Within r2SCAN meta-GGA, Ni₁₃OsZn₆Ga₄ (P1, triclinic) is found to have an average volume per atom of 11.7 Å³/atom.
Within r2SCAN meta-GGA, RuTaO₅ (Cc, monoclinic) is found to have an average volume per atom of 11.4 Å³/atom.
Within r2SCAN+rVV10, CdHSF (P6₃mc, hexagonal) is found to have an average volume per atom of 19.3 Å³/atom.
Within r2SCAN meta-GGA, Ba₇Zn₂Bi (P1, triclinic) is found to have an average volume per atom of 48.6 Å³/atom.
Within r2SCAN meta-GGA, MoIrPt₂ (C2/m, monoclinic) is found to have an average volume per atom of 15.0 Å³/atom.
Within vdW-DF-cx, LiCu3Ti2O6 (C2/m) is found to have an average volume per atom of 11.0 Å³/atom.
Ni8PdCu (P4/m) was studied in r2SCAN+rVV10, where its average volume per atom equals 11.0 Å³/atom.
Within r2SCAN meta-GGA, ThCd2SiP4 (I-42m) is found to have an average volume per atom of 21.4 Å³/atom.